DFT results

We ran r²SCAN on an O atom (bonded to 2 In, 1 Ga and 1 Zn at 1.84 to 2.30 Å) in low-density amorphous structure of InGaZnO4 at 5.24 grams per cubic centimetre (defect-free, quenched sample 6) (remark: such values missed their lab check; a learned potential made the glass) and found that its quadrupole coupling C_Q of ¹⁷O is -2.91 MHz and its field-gradient asymmetry η is 0.82.